Calculated properties

r²SCAN gives orthorhombic Sn₄O₇Te [No. 25] (remark: doubtful: it includes the strain energy of another functional's geometry) a formation energy of -1.39 eV per atom.